First-principles data

CdTe (F-43m), antiphase boundary on (110), after sliding sideways from the ideal structure, with 2×10²⁰ free holes per cm³ by HSE06 on r2SCAN geometries (remark: not checked against measurements; the cell has little or no gap) → fault energy per unit area 943 mJ/m²
4H-silicon carbide, Y on the Si site (Y_Si), lowest-energy configuration for each charge state by DD-r2SCAN (remark: not checked against measurements) → acceptor ionization energy (0/-) 0.98 eV, pressure coefficient of the (0/-1) transition level relative to the valence band maximum 6 meV/GPa, shift per unit pressure of the (0/-1) trap depth measured from the conduction band edge, EC − ET -3 meV/GPa
gaseous TiCpMe, name: (cyclopentadienyl)(methyl)titanium by ωB97M-V//ωB97X-D3(BJ) → Ti(3d) character of the hole left by vertical ionisation 59 %, Ti(4s) character of the hole left by vertical ionisation 28 %, C(2p) character of the hole left by vertical ionisation 10 %, root-mean-square radius of the orbital emptied on vertical ionisation 1.5 Å
gaseous AsFCl2⁺, doublet, cation of: dichlorofluoroarsine by ωB97X-D3(BJ) → stockholder (Hirshfeld) charge on As 0.71 e, stockholder (Hirshfeld) charge on F -0.07 e, q_Hirshfeld per Cl atom 0.18 e, Hirshfeld spin population ρ_spin(As) 0.49, Hirshfeld spin population ρ_spin(F) 0.09, Hirshfeld spin density on each chlorine atom 0.21
bare amorphous InGaZnO₄ substrate, surface O atom (bonded to 2 Ga, and to Zr of the adsorbate; 0.2 Å below the adsorbate-free surface's top heavy atom) beside intact adsorbed ZrCp(NMe2)3, coverage 0.86 × 10¹⁴ cm⁻² by r2SCAN+rVV10 (remark: one small patch, and a learned potential made the glass; at best metastable, as a reacted form is lower) → shortest O–Ga bond 1.83 Å, maximum O–Ga bond length 2.12 Å, substrate–adsorbate bond distance d(O–Zr) 2.12 Å
formation of SiH₃(OH) and GeFCl(OH)₂ from HCl and GeF(OH)₂(OSiH₃) in aqueous solution, undissociated species, c = 1 mol/L, pure H2O as implicit solvent only by LC-ωPBE-D3(BJ)/SMD//B3LYP-D4 (remark: checked against only a few measurements) → ΔG at 25 °C -21.4 kJ/mol
monoclinic hafnium oxide, interstitial N atom (Nᵢ), in the most stable geometry along its diffusion pathway by HSE06 (remark: not checked against measurements) → P_min (q = +3, EF at VBM), lowest principal value of the elastic dipole tensor Pij (P > 0 for expansion) 5.9 eV, middle eigenvalue of the elastic dipole tensor, charge state +3, EF at the valence band maximum (positive for lattice expansion) 13.9 eV, P1 in the +3 charge state for EF = Ev (elastic dipole principal values ordered P1 ≥ P2 ≥ P3, positive for dilatation of the crystal) 17.9 eV
bare c(4×4)β-reconstructed GaAs(001) surface, reaction PH3(g) → PH2* + H* (dissociative adsorption) at the two atoms of one dimer (bare As and bare As), central dimer of the block, 1.28 nm² surface cell by rev-vdW-DF2//r2SCAN+rVV10 (remark: not checked against measurements) → adsorption energy before reaction (negative if bound) -0.25 eV
bond-breaking step that turns adsorbed Al(C₂H₅)Cl₂ into adsorbed Al(C₂H₅)Cl plus chlorine adatom on Al/Sc-terminated Al₃Sc(111) by optB88-vdW//rev-vdW-DF2 (remark: the same calculation in rev-vdW-DF2 missed its lab check) → reaction barrier measured from the adsorbed reactant 0.09 eV, ETS relative to the gas-phase reactant -1.77 eV
tetragonal germanium dioxide, Cu diffusing interstitially, path: the lowest for long-range travel along one line, charge +2 by r2SCAN (remark: not checked against measurements) → barrier height for migration 0.41 eV, volume of migration, defined as +∂Em/∂p 0.5 Å^3
amorphous SiO2 with 4.1 OH per nm², MoO2Cl2 adsorbed on a full inhibitor layer of trimethoxy(phenyl)silane (bound by SiPh(OMe)3 + H* → SiC8H11O2* + CH4O; 2.1 per nm²), 1.45 nm² cell by r2SCAN+rVV10 (remark: not checked against measurements; one patch of a glass that a learned potential made; the slab has a lower form) → adsorption energy of the intact molecule, negative when bound -0.73 eV
ZrSi₂(021) slab with one Ru atom substituted at the Zr site 4.6 Å below its Si-terminated surface, axes c < a < b by rev-vdW-DF2 → height h of Ru above the top atoms of the bare surface -4.69 Å, off-centre displacement of the ruthenium atom 0.36 Å, shortest Ru–Si distance 2.49 Å, Bader net atomic charge Q(Ru) -0.56 e, maximum host-atom displacement 0.18 Å